Within LAK, Sr4PbSe5 (I4/mmm) (on the lattice of Sr4PbS5) is found to have a mean electron effective mass of 0.21 m_e.

Within MGGAC, pyrite-type GeN₂ is found to have a mean electron effective mass of 0.52 m_e.

polar orthorhombic hafnia (Pca2₁) (-0.75% axial strain in the [001] direction) was studied in mBJ, where its mean electron effective mass equals 2.30 m_e.

BaSe₂Mo₂O₁₁ (Cmc2₁) (+2.25% biaxial strain parallel to (010)) was studied in PBEsol, where its mean electron effective mass equals 2.18 m_e.